At the r2SCAN level, TiNiAl (P6₃/mmc) (remark: the magnetic order is undecided) shows a maximum atomic magnetic moment μ_max of 0.52 μ_B, a μ_0M of 0.00 T, an unsigned degree of spin polarisation at E_F of 0.0 % and a ferromagnetic stabilization energy relative to the lowest competing magnetic order of -2 meV per magnetic atom.